{"formula": "ordered As2Se1.5S1.5", "case": "isolated sheet, +4% uniaxial strain along the shortest lattice vector, other dimensions fixed", "xc": "DFT (PBEsol)", "mean electron mass [electron masses]": 0.91}
{"formula": "NaK5S3", "sg": "P-62m, hexagonal", "xc": "DFT-LDA", "mean electron mass [electron masses]": 0.29}
{"formula": "aluminium orthophosphate (AlPO4)", "sg": "I-4, tetragonal", "case": "ε_biax = -1.5% in the (001) plane", "xc": "optB88-vdW", "mean electron mass [electron masses]": 0.56}
{"formula": "ZnPbSSe", "sg": "P3m1, trigonal", "xc": "DFT-LDA", "mean electron mass [electron masses]": 0.35}
{"formula": "AgNaCl2", "sg": "P-3m1, trigonal", "case": "-2.25% biaxial strain in (0001), no Poisson relaxation", "xc": "GLLB-SC", "mean electron mass [electron masses]": 0.46}
{"formula": "ScAlN2", "sg": "P4/mmm", "xc": "r2SCAN meta-GGA", "mean electron mass [electron masses]": 0.28}
{"formula": "NbTaO5", "sg": "Pm, monoclinic", "case": "+1.5% [001] uniaxial strain, lateral dimensions fixed", "xc": "DFT (PBE)", "remark": "doubtful", "mean electron mass [electron masses]": 0.59}
{"formula": "InScO3", "sg": "R3c", "case": "at 10 GPa", "xc": "DFT-LDA", "mean electron mass [electron masses]": 0.41}